First-principles data

Within BEEF-vdW, orthorhombic Au₂Zn₃Cu₃ (Pmmm, No. 47) (periodic 1/1 multilayer) is found to have a density of states within about 0.4 eV of the Fermi level of 0.297 states/eV per atom.
Within r²SCAN, orthorhombic W₂CoIr (Pmma, No. 51) (periodic 1/1 multilayer) is found to have a density of states within about 0.4 eV of the Fermi level of 0.777 states/eV per atom.
Within MVS, hexagonal La₂CoNi (P6̄m2, No. 187) (periodic 4/4 multilayer) is found to have a density of states within about 0.4 eV of the Fermi level of 0.863 states/eV per atom, a spin polarisation near the Fermi level of -4.55 % and a largest spin moment on one atom of 1.072 μB.
tetragonal ReMoB₂ (I4̄m2, No. 119) (periodic 1/1 multilayer) was studied in AM05, where its density of states within about 0.4 eV of the Fermi level equals 0.458 states/eV per atom.
orthorhombic ZrTiPd₄ (Cmmm, No. 65) was studied in GGA-PBEsol, where its density of states within about 0.4 eV of the Fermi level equals 0.622 states/eV per atom.
Within GGA-PBEsol, monoclinic PdCuTe₂Se₂ (P2/m, No. 10) (periodic 3/3 multilayer) is found to have a density of states within about 0.4 eV of the Fermi level of 0.531 states/eV per atom.
ZrSnS2Te2 (Cm) was studied in r²SCAN+D3(BJ), where its density of states within about 0.4 eV of the Fermi level equals 0.265 states/eV per atom.
Within HSE, tetragonal YbPtPb₂ (P4/mmm, No. 123) is found to have a density of states within about 0.4 eV of the Fermi level of 0.384 states/eV per atom.